HfSi2O6 (space group C2), -0.8% (001) biaxial strain
functional: PBE
mean atomic volume: 16.0 Å³ per atom